First-principles data

Q: What does HSE06-D3(BJ) give for the band of the symmetric C-H stretch of CH3 bonded to Si (2 modes per cell) at the reacting site after the step N-H* + SiMe3Cl → N-SiMe2Cl* + CH4 on (0001) surface of β-Si₃N₄ bearing 6.0 NH₂ and 6.0 NH per square nanometer (in-plane cell area of 1.5 nm²) (remark: not checked against measurements; the product may have lower forms)?
A: The IR intensity per cell with the field normal to the surface is 2.9 km/mol.

Task: estimate the r2SCAN+rVV10 result for P42/nmc tetragonal ZrO₂ containing 6.25% silicon on the metal sites (on a (001) polar-phase template at +1% epitaxial strain, in its own energetically favored orientation, one Zr₃₀Si₂O₆₄ quasirandom configuration) (remark: the tetragonal cell is distorted, and is tetragonal only on average).
Answer: ECN(Si) 4.0, mean bond distance of Si to its bonded neighbours 1.671 Å, ECN(Zr) 6.2, mean bond distance of Zr to its bonded neighbours 2.134 Å, ECN(O) 2.9 and mean bond distance of O to its bonded neighbours 2.076 Å

Q: What does ωB97X-D3(BJ) give for the TiF₄ + SiH₂Cl₂ → TiHF₃ + SiHCl₂F ligand-exchange transition state in the gas phase (on the singlet surface)?
A: The length of the breaking Ti–F bond is 2.11 Å, the Mayer bond order of the breaking Ti–F bond is 0.31, the length of the breaking Si–H bond is 1.61 Å, the Mayer bond order of the breaking Si–H bond is 0.54, the forming Ti–H bond length is 1.86 Å and the Mayer bond order of the developing titanium–hydrogen bond is 0.40.

Q: What does r2SCAN+rVV10 give for the etch step (*Si)SiBr3 → *SiBr + SiBr2(g) (SiBr2 leaving; once the site has reacted with 2 HBr) on dimer-reconstructed Si(100)-(2×1) surface with each dimer atom capped by one Br (surface area of 1.18 nm² per cell) (remark: this method missed its lab check on desorption; includes the strain of a crowded layer)?
A: The energy change of reaction through to fully separated products is 0.55 eV and the energy change on desorption of the gaseous product is 0.44 eV.

Q: What does r²SCAN give for C interstitial at the asymmetric 86° (8 9̄ 1 5)/(4 3̄ 1̄ 1̄5) grain boundary in hcp Ru (site ranked 71 of 84 by stability with a machine-learned interatomic potential (1 = most stable), 0.97 solute atoms/nm²)?
A: The min. C-Ru interatomic distance, d_min is 1.87 Å, the Bader charge of the C solute is -0.79 e and the Voronoi volume of the carbon solute atom is 10.0 Å3.

Q: What does r2SCAN ΔSCF give for the F_O-N_O complex in sapphire (aluminum(III) oxide) (charge 0, atom: Al with 4 O at 1.80 to 2.00 Å, 1 N at 1.88 Å and 1 F at 2.26 Å, 1.9 Å from the defect) (remark: such values missed their lab check, which had only other elements)?
A: The ΔBE(Al 2p) vs. defect-free bulk is -0.44 eV, the initial-state Al 2p binding-energy shift with respect to the pristine crystal is -0.37 eV and the screening contribution to the Al 2p binding-energy shift with respect to the pristine crystal is -0.07 eV.

Q: What does PBE0-D3(BJ)/SMD//B3LYP-D4 give for the aqueous cleavage of the Ti-N bond of Ti(NH2)3-NHTi(NH2)3 (a cluster model of a nitrogen-rich nitride of Ti) by H3PO4 (3 additional explicit water molecules, 1 M etchant, pathway in which the metal first binds the incoming group) (remark: this method missed its lab check; the change with temperature is unreliable; rough, as its top isn't a saddle; the metal has fewer neighbors than in many solids, so may react far more easily than its film; the metal may hold too few waters; ωB97M-V's barriers on metals are below measured ones; forms with a further bridge, which can be much lower, were left out)?
A: The common logarithm of the transition-state theory (TST) rate per bond per second in 1 molar etchant at 80 °C is 5.3 and the common logarithm of the transition-state theory (TST) rate per bond per second in 1 molar etchant at 160 °C is 6.7.

Q: What does r2SCAN+rVV10 give for an N atom (in C8H26N4Sn; bonded to H, 2 C and Sn) of reacted Sn(NMe2)4 (turned into C8H26N4Sn (with H2 from the slab, on O)) on silanol-terminated α-quartz SiO₂(0001) slab (geminal SiOH: 9.7 nm⁻²) (at a coverage of 0.70/nm²) (remark: other products may be lower)?
A: The nitrogen–hydrogen bond length is 1.02 Å, the nitrogen–carbon bond length is 1.48 Å, the nitrogen–tin bond length is 2.32 Å and the z coordinate relative to the highest non-hydrogen atom of the slab without adsorbate is 1.8 Å.

Q: What does LC-ωPBE-D3(BJ)/SMD//B3LYP-D4 give for hydrolytic cleavage of the silicon–oxygen bond of the SiO₂ model compound SiF₃-OSiH₃ facilitated by aqueous NH₃ (associative pathway, 3 additional explicit waters, etchant concentration 1 mol/L) (remark: this method missed its lab check; in ωB97M-V/SMD it lies below a neighboring minimum, so is no barrier from that side)?
A: The Gibbs free energy of TS2 (2 H transfers) relative to the separated reactants at 25 °C is -1.4 kJ mol⁻¹ and the ΔG(TS5, Si-O breaking) at 25 °C relative to separated reactants is 0.9 kJ mol⁻¹.

Task: estimate the RPBE//rev-vdW-DF2 result for the elementary step cyclo[CH₂CH₂CH₂CH₂CH]_ads → cyclo[CH₂CH₂CH₂CHCH]_ads + H_ads at the Al-terminated Al₃Ta(110) surface.
Answer: barrier height from the adsorbed reactant to the transition state 1.04 eV

Task: estimate the r²SCAN result for substitutional Cl on the Al site at the Σ5 (310)[001] symmetric tilt grain boundary in L1₂-ordered Al₃Sc (Al-site substitution, d = 0.9 Å from the GB plane, GB area per solute 1.06 nm²) (remark: not checked against measurements).
Answer: energy change on moving the solute from a substitutional site in bulk Al₃Sc to the segregation site -1.72 eV

Q: What does r2SCAN + Landauer transport give for the Σ25 (534)[11-2] symmetric tilt grain boundary in CsCl-type IrAl (remark: this method missed its lab check on pure metals' clean boundaries; may not be converged)?
A: The AR is 8.91 fΩ m², the electron reflection coefficient R (mean) is 73.4 % and the Landauer–Büttiker conductance per unit area is 0.08239 ×10¹⁵ S/m².

Task: estimate the HSE06 result for tetragonal TlCu₂Se₂ in I4/mmm (crystal structure from r2SCAN).
Answer: mean Fermi velocity v_F 5.62 ×10⁵ m/s

Q: What does r2SCAN with semicore states give for an O atom (bonded to 2 In and 1 Zn at 1.89 to 2.14 Å) in amorphous oxide of In and Zn in the atomic ratio 1:1 (quenched, defect-free, sample ID 2) (remark: such values missed their lab check; a learned potential made the glass)?
A: The ¹⁷O quadrupolar coupling constant C_Q is 6.33 MHz.

Task: estimate the B2GP-PLYP-D3(BJ)//ωB97X-D3(BJ) result for the gas-phase ion-pair formation e⁻ + SnMe3(OSiMe3) → SnMe3⁺ + OSiMe3⁻ + e⁻ (remark: not checked against measurements).
Answer: E_th (thermochemical, 0 K) 7.78 eV

Q: What does r2SCAN+rVV10 give for monoclinic (P21/c) ZrO2 with Ca on 3.12% of the cation sites, compensating vacancies on 1.56% of the O sites and uncompensated vacancies on 3.12% of the O sites (stress-free, one quasi-random Zr31CaO61 cell) (remark: only r2SCAN+rVV10 found the lowest electronic state)?
A: The average Bader charge of Ca is 1.50 e, the average Bader charge of Zr is 2.60 e and the average Bader charge of O is -1.35 e.